Computed values

homogeneous gas-phase protolytic reaction between WO(OH)2F2 and H2O producing WO(OH)3F and HF by ωB97M-V//ωB97X-D3(BJ) => Eckart tunneling correction factor for the highest transition state at 100 °C 1, Eckart tunneling correction factor for the highest transition state at 200 °C 1, Eckart tunneling correction factor for the highest transition state at 300 °C 1, Eckart tunneling correction factor for the highest transition state at 400 °C 1
gas-phase abstraction Rh(EtCp)(cod) + CH3 → Rh(cyclo[C(CH2CH2)CHCHCHCH])(cod) + CH4, cod: 1,5-cyclooctadiene by ωB97M-V//ωB97X-D3(BJ) => Eckart tunneling correction factor for the highest transition state at 100 °C 15, Eckart tunneling correction factor for the highest transition state at 200 °C 4.6, Eckart tunneling correction factor for the highest transition state at 300 °C 2.7, Eckart tunneling correction factor for the highest transition state at 400 °C 2.1